Computed values

HSE06 predicts that V_O near the SiO$_2$/Al$_{0.25}$Ga$_{0.75}$N interface on the polar faces of Al$_{0.25}$Ga$_{0.75}$N (2.7 Å into amorphous SiO$_2$ from interface 2 (N face, (000$\bar{1}$), of Al$_{0.25}$Ga$_{0.75}$N), site bonded to 2 Si) (remark: one site in one model; shallow levels aren't counted; includes a wider rearrangement of the stack) has a stable charge with the Fermi level at the VBM of Al0.25Ga0.75N of 2 e and a stable charge with the Fermi level at the CBM of Al0.25Ga0.75N of 0.00 e.

r²SCAN predicts that a carbon interstitial defect (C$_\text{i}$) in RhSi (space group Pnma) (another low-energy site, C with 1 Si and 3 Rh neighbors, 1.50 Å from the nearest ideal Si lattice position) has a shortest C-Si distance of 1.83 Å and a shortest C-Rh distance of 1.94 Å.